Calculated properties

crystal & symmetry & system & theory & remark & result & experiment \\
\hline
Mg2NiGa3 & Pmm2 & constrained to the Mg2PdGa3 lattice & GGA-PBEsol & - & calculated energy gap 0.00 eV & - \\
MnCoPtNi & P-1 & - & HSE & - & net spin moment 1.88 μ_B/atom & - \\
Mo2Mn3Si & R-3m & - & GGA-PBEsol & - & bulk modulus 263 GPa & - \\
ordered La3CuSi0.5Ge0.5Se7 & P3 & -3.6% [1-100] uniaxial strain & GGA-PBEsol & - & cell volume per atom 24.3 Å^3/atom & - \\
TaPt2 & I4/mmm & - & r²SCAN & - & length of lattice vector a 3.393 Å; lattice parameter c 8.445 Å; volumetric mass density 19.51 g/cc; average nearest-neighbor distance 2.742 Å & - \\
LiRh2Si & Immm & - & r²SCAN+rVV10 & - & average DOS within approximately ±0.4 eV of the Fermi level 0.230 states/eV per atom & - \\
GaAl3Sb4 & Pmm2 & - & SevenNet-l3i5 (machine-learned potential) & - & cell volume per atom 30.1 Å^3/atom & - \\
IrPt4 & I4/m & +2% [110] uniaxial strain & r²SCAN & - & calculated energy gap 0.00 eV & - \\
AuCuGa2O4 & P-6m2 & - & mBEEF & doubtful: the cell isn't fully relaxed & conduction-band effective mass 0.43 m_0 & - \\
MgZn4O5 & I4/m & - & r²SCAN & - & E_form -1.82 eV/atom & - \\
Y3Rh2Ag & P4/mmm & - & MACE-MPA-0 (machine-learned potential) & - & arithmetic mean of the Voigt and Reuss shear moduli 30.78 GPa; VRH Young's modulus 81.92 GPa; second-order elastic constant C11 127.1 GPa; second-order elastic constant C12 64.09 GPa; second-order elastic constant C13 58.38 GPa; second-order elastic constant C33 112.6 GPa & - \\
ordered In0.2Ga0.4Al0.4N & R3m & - & TPSS & - & calculated energy gap 0.84 eV & - \\
Zr2Al & I4/mcm & +4.5% uniaxial strain along [100], other dimensions held & M11-L & - & calculated energy gap 0.00 eV & unstrained Zr2Al (phase not stated): band gap 0 eV (metallic, no gap) \\
BeZnS2 & P-4m2 & - & PBEsol+D3(BJ) & - & second-order elastic constant C13 72.16 GPa; second-order elastic constant C33 138.5 GPa; second-order elastic constant C44 61.80 GPa; ν_VRH 0.282; longitudinal wave speed c_L in a polycrystal 6.597 km/s; polycrystalline transverse sound velocity 3.636 km/s & - \\
RbKHgSe & I-4m2 & - & r²SCAN+D4 & - & calculated energy gap 2.32 eV & - \\
CaZn2O3 & P63mc & - & r²SCAN+D4 & - & m_h* (harmonic average over directions) 1.165 m_0 & - \\